Ca2ZnAl in Pmc21, (011) facet by RPBE → N adsorption energy (RPBE) -1.49 eV
Ca4N2F in R-3m, (0001) facet by RPBE → N adsorption energy (RPBE) 0.98 eV
ScCo3B in Pm-3m, (111) surface by RPBE → N adsorption energy (RPBE) -1.70 eV
NiRuP in F-43m, (100) facet by RPBE → N adsorption energy (RPBE) -0.74 eV, O adsorption energy (RPBE) 0.24 eV, ΔE_N* − ΔE_O* (RPBE) -0.98 eV